- Ga2GeSe (I-42d, no. 122), under an applied pressure of 2 GPa: r²SCAN volume per atom 23 Å³/atom
- GaIn3PAs3 (Pmm2, no. 25): SevenNet-l3i5+D3(BJ) (machine-learned potential) volume per atom 26 Å³/atom